DFT results

Q: What does TASK on r2SCAN geometries give for Si3Ge (P-4m2) with Bi on 1.04% of the Si sites (3.8×10²⁰ cm⁻³) (ordered alloy, periodic array of neutral dopants, site beside 2 Si and 2 Ge, at the undoped r2SCAN lattice, site symmetry mm2, no spin-orbit coupling) (remark: not checked against measurements; another form is close in energy, and other methods may prefer it)?
A: The dopant-induced VB edge shift (host-core reference) is -0.015 eV, the remaining spectral weight at the top of the valence band is 99 %, the Bi contribution to the valence band maximum is 1.4 %, the EC(doped) − EC(undoped) with the host cores aligned is -0.038 eV, the spectral weight retained by the conduction band edge is 99 % and the Bi character of the CBM is 0.9 %.

Task: estimate the TASK on r2SCAN geometries result for AlSb (F-43m) at a substitutional Cd doping level of 2.7×10²⁰ cm⁻³ (Al-site dopant fraction x = 1.56%) (periodic array of neutral dopants, at the undoped r2SCAN+rVV10 lattice, no spin-orbit coupling) (remark: not checked against measurements).
Answer: dopant-induced VB edge shift (host-core reference) 0.087 eV, remaining spectral weight at the top of the valence band 86 %, Cd contribution to the valence band maximum 2.4 %, EC(doped) − EC(undoped) with the host cores aligned 0.023 eV, spectral weight retained by the conduction band edge 99 % and Cd character of the CBM 0.4 %

Q: What does LAK on r2SCAN geometries give for crystalline GaAlAs2 (P-4m2) with 6.8×10²⁰ cm⁻³ of C impurities at 3.12% As-site occupancy (ordered alloy, periodic array of neutral dopants, at the undoped r2SCAN lattice, no spin-orbit coupling) (remark: not checked against measurements)?
A: The dopant-induced VB edge shift (host-core reference) is 0.053 eV, the remaining spectral weight at the top of the valence band is 98 %, the C contribution to the valence band maximum is 1.9 %, the EC(doped) − EC(undoped) with the host cores aligned is 0.012 eV, the spectral weight retained by the conduction band edge is 98 % and the C character of the CBM is 1.5 %.

Task: estimate the r²SCAN result for InAs (F-43m) at a substitutional Al doping level of 5.6×10²⁰ cm⁻³ (In-site dopant fraction x = 3.12%) (periodic array of neutral dopants, at the undoped r2SCAN+rVV10 lattice, no spin-orbit coupling) (remark: not checked against measurements).
Answer: dopant-induced VB edge shift (host-core reference) -0.021 eV, remaining spectral weight at the top of the valence band 99 %, Al contribution to the valence band maximum 0.3 %, EC(doped) − EC(undoped) with the host cores aligned 0.011 eV, spectral weight retained by the conduction band edge 100 % and Al character of the CBM 1.0 %

Q: What does r²SCAN give for cubic BN (F-43m) with O at 6.25% of the N positions and a dopant density of 5.3 × 10²¹ /cm³ (periodic array of neutral dopants, at the undoped r2SCAN lattice, no spin-orbit coupling) (remark: not checked against measurements)?
A: The dopant-induced VB edge shift (host-core reference) is -0.237 eV, the remaining spectral weight at the top of the valence band is 98 %, the O contribution to the valence band maximum is 3.8 %, the EC(doped) − EC(undoped) with the host cores aligned is -0.185 eV, the spectral weight retained by the conduction band edge is 98 % and the O character of the CBM is 3.2 %.

Task: estimate the HSE06 on r2SCAN+rVV10 geometries result for Cl-doped 2H-MoSe2 (P63/mmc, 6.25% of Se sites substituted, 2.0×10²¹ cm⁻³) (bulk layered crystal, periodic array of neutral dopants, at the undoped r2SCAN+rVV10 lattice, site symmetry 3m, no spin-orbit coupling) (remark: not checked against measurements; another form is close in energy, and other methods may prefer it; its carriers are neither clearly free nor bound).
Answer: dopant-induced VB edge shift (host-core reference) -0.075 eV, remaining spectral weight at the top of the valence band 96 % and Cl contribution to the valence band maximum 0.5 %

Task: estimate the HSE06 on r2SCAN geometries result for ZnTe (F-43m) with P on 6.25% of the Te sites (1.1×10²¹ cm⁻³) (periodic array of neutral dopants, at the undoped r2SCAN+rVV10 lattice, no spin-orbit coupling) (remark: not checked against measurements).
Answer: dopant-induced VB edge shift (host-core reference) 0.097 eV, remaining spectral weight at the top of the valence band 97 %, P contribution to the valence band maximum 5.1 %, EC(doped) − EC(undoped) with the host cores aligned 0.007 eV, spectral weight retained by the conduction band edge 99 % and P character of the CBM 3.7 %

Q: What does r²SCAN give for AlN (P63mc) with In on 2.78% of the Al sites (1.3×10²¹ cm⁻³) (periodic array of neutral dopants, at the undoped r2SCAN lattice, no spin-orbit coupling) (remark: not checked against measurements)?
A: The dopant-induced VB edge shift (host-core reference) is 0.012 eV, the remaining spectral weight at the top of the valence band is 93 %, the In contribution to the valence band maximum is 2.0 %, the EC(doped) − EC(undoped) with the host cores aligned is -0.222 eV, the spectral weight retained by the conduction band edge is 93 % and the In character of the CBM is 12 %.

Q: What does r²SCAN give for InN (P63mc) with Se on 1.39% of the N sites (4.5×10²⁰ cm⁻³) (periodic array of neutral dopants, at the undoped r2SCAN lattice, no spin-orbit coupling) (remark: not checked against measurements)?
A: The dopant-induced VB edge shift (host-core reference) is -0.019 eV, the remaining spectral weight at the top of the valence band is 99 % and the Se contribution to the valence band maximum is 0.4 %.

Q: What does HSE06 on r2SCAN geometries give for InSb (F-43m) at a substitutional Be doping level of 9.0×10²⁰ cm⁻³ (In-site dopant fraction x = 6.25%) (periodic array of neutral dopants, at the undoped r2SCAN+rVV10 lattice, no spin-orbit coupling) (remark: not checked against measurements)?
A: The dopant-induced VB edge shift (host-core reference) is 0.082 eV, the remaining spectral weight at the top of the valence band is 97 %, the Be contribution to the valence band maximum is 0.7 %, the EC(doped) − EC(undoped) with the host cores aligned is 0.107 eV, the spectral weight retained by the conduction band edge is 99 % and the Be character of the CBM is 2.0 %.

Task: estimate the r²SCAN result for InGaZnO4 (R3m) with V on 11.1% of the Zn sites (1.4×10²¹ cm⁻³) (crystal with Ga and Zn in separate layers, periodic array of neutral dopants, at the undoped r2SCAN lattice, no spin-orbit coupling) (remark: not checked against measurements).
Answer: dopant-induced VB edge shift (host-core reference) -0.183 eV, remaining spectral weight at the top of the valence band 69 %, V contribution to the valence band maximum 0.7 %, VBM spin splitting (minority − majority) 0.008 eV, EC(doped) − EC(undoped) with the host cores aligned 0.003 eV and spectral weight retained by the conduction band edge 99 %

Task: estimate the r²SCAN result for BP (F-43m) at a substitutional C doping level of 6.7×10²⁰ cm⁻³ (P-site dopant fraction x = 1.56%) (periodic array of neutral dopants, at the undoped r2SCAN lattice, no spin-orbit coupling) (remark: not checked against measurements).
Answer: dopant-induced VB edge shift (host-core reference) 0.067 eV, remaining spectral weight at the top of the valence band 98 %, C contribution to the valence band maximum 1.4 %, EC(doped) − EC(undoped) with the host cores aligned 0.051 eV, spectral weight retained by the conduction band edge 99 % and C character of the CBM 0.1 %